Within DFT-HSE06, the point defect Pb_Sn (next to 4 Si) in ordered Sn0.375Ge0.375Si0.25 (Pmm2) (sublattice concentration 1/12) is found to have a substitution energy of 0.6 eV.
The point defect Ga_Al in intermetallic MgAu8Al2 (P-1) (sublattice concentration 1/6) was studied in DFT-PBEsol, where its substitution energy equals 0.6 eV.
Within BLYP, Mg substituting for Nb in A15 Nb3Al (Pm-3n) (1 in 24) (remark: doubtful: it includes the strain energy of another functional's geometry) is found to have a substitution energy of 0.3 eV.
The point defect Nb_Lu in zircon-type LuVO4 (sublattice concentration 1/6) was studied in vdW-DF (remark: doubtful: it includes the strain energy of another functional's geometry), where its substitution energy equals 4.8 eV.
Within DFT-PBEsol, Pt substituting for Pd (site 2 of 4) in Y2Pd9Te (P4/mmm) (1 in 36) is found to have a substitution energy of -0.2 eV.
Within DFT-HSE06, the point defect Ti_Ba in barium copper oxide (Ba2CuO3) (Immm) (sublattice concentration 1/10) (remark: doubtful: the cells may be in different spin or electronic states, so their differences needn't come from the stated change) is found to have a substitution energy of -3.2 eV.
Within SevenNet-l3i5 (machine-learned potential), the point defect Sb_Te (site 3 of 8) in tungsten molybdenum vanadium telluride (W2MoVTe8) (P3m1) (sublattice concentration 1/24) (remark: doubtful: it includes the strain energy of another functional's geometry) is found to have a substitution energy of 0.8 eV.
Within SevenNet-l3i5 (machine-learned potential), the point defect Si_Ga in ruthenium cobalt gallium germanide (RuCoGaGe) (F-43m) (sublattice concentration 1/8) is found to have a substitution energy of -0.4 eV.
The point defect Ga_B (site 2 of 3) in AlB5N6 (C2) (sublattice concentration 1/20) was studied in DFT-HSE06 (remark: doubtful: the cell isn't fully relaxed), where its substitution energy equals 2.7 eV.
Within DFT-HSE06, the point defect Al_Be in potassium strontium beryllium fluoride (K2SrBe2F8) (R-3m) (sublattice concentration 1/8) (remark: doubtful: it includes the strain energy of another functional's geometry) is found to have a substitution energy of 3.6 eV.
Within r2SCAN+D3(BJ)-ATM+SOC, the point defect Ge_P in potassium sodium gold phosphide (KNa2Au3P2) (R-3m) (sublattice concentration 1/16) is found to have a substitution energy of 1.2 eV.
O substituting for S (site 3 of 4) in Ta2WMoS8 (Imm2) (1 in 16) was studied in r2SCAN+D3(BJ), where its substitution energy equals -2.0 eV.
Fe substituting for Au in Au (Im-3m) (1 in 32) was studied in DFT-PBEsol, where its substitution energy equals 0.7 eV.
The point defect Ge_P (site 2 of 2) in ordered InP0.6As0.4 (C2/m) (sublattice concentration 1/9) was studied in DFT (LDA) (remark: doubtful: it includes the strain energy of another functional's geometry), where its substitution energy equals 0.6 eV.
Within DFT-r2SCAN, the point defect Al_Co in scandium cobalt zinc germanide (ScCo2ZnGe2) (P-3m1) (sublattice concentration 1/12) is found to have a substitution energy of 0.8 eV.
Within DFT-HSE06, the point defect C_O (3-fold site) in calcium platinum gold oxide (CaPt2AuO6) (C2/m) (sublattice concentration 1/18) (remark: doubtful: it includes the strain energy of another functional's geometry) is found to have a substitution energy of 3.1 eV.
The point defect Sb_As in CuCo2As2O8 (P-1) (sublattice concentration 1/8) was studied in DFT-HSE06 (remark: doubtful: it includes the strain energy of another functional's geometry), where its substitution energy equals 1.1 eV.
Within DFT-PBEsol, the point defect Zn_Ga in scandium nickel gallium germanide (Sc2Ni4GaGe3) (P-4m2) (sublattice concentration 1/4) is found to have a substitution energy of 0.5 eV.
The point defect Zn_Cu in intermetallic Zr3PdCu2Al3 (P-62m) (sublattice concentration 1/12) was studied in PET-OMAD-S (machine-learned potential), where its substitution energy equals -0.2 eV.
Bi incorporated on the Al sublattice in purple plague (gold dialuminide) (Fm-3m) (1 in 32) was studied in DFT-HSE06 (remark: doubtful), where its substitution energy equals 1.5 eV.
Within DFT-PBEsol, the point defect Pb_Cr in chromium germanide (Cr3Ge) (Pm-3n) (sublattice concentration 1/24) is found to have a substitution energy of 5.3 eV.
The point defect Co_W in barium tungsten oxide (BaWO4) (C2/c) (sublattice concentration 1/4) was studied in r2SCAN+rVV10 (remark: doubtful: it includes the strain energy of another functional's geometry), where its substitution energy equals 8.8 eV.
Within OFR2, the point defect Ga_B in zirconium cobalt boride (ZrCo3B2) (P6/mmm) (sublattice concentration 1/12) (remark: doubtful: it includes the strain energy of another functional's geometry) is found to have a substitution energy of 1.0 eV.
Within PET-OMat-S (machine-learned potential), the point defect Zn_Mg in barium magnesium platinum oxide (Ba2MgPtO6) (Fm-3m) (sublattice concentration 1/4) is found to have a substitution energy of 3.1 eV.